r2SCAN+rVV10 run on freestanding ZrO2 membrane with (001) faces and 6 cation layers, derived from the antipolar orthorhombic Pbca polymorph, hkl for a 10.1 × 5.3 × 5.1 Å cell, adsorbate-free, 2 Zr → Y substitution + 1 O vacancy per 53 Å² cell, Y in cation layer 2 (surface = 1) (remark: not checked against measurements) finished: average effective coordination number (ECN) of yttrium atoms = 7.85, average length of the bonds formed by yttrium = 2.370 angstrom, mean Y Bader charge = 2.25 e, Y–Y nearest-neighbour separation = 4.54 angstrom, minimum distance between Y and the oxygen vacancy = 2.31 angstrom, mean bond-vector change far from the dopant atoms = 0.03 angstrom
r2SCAN+rVV10//rev-vdW-DF2 run on hydrogen atom adsorbed on Al-terminated θ-CuAl2(001) precovered with I at 6.8 per nm², periodic surface cell of 1.46 square nanometres (remark: the same calculation in rev-vdW-DF2 missed its lab check on clean surfaces; the surface itself rearranges) finished: E_form (ref. H2(g)) = -0.22 eV, change in adsorbate binding energy from the clean surface (positive = weakened, negative = strengthened) = -0.14 eV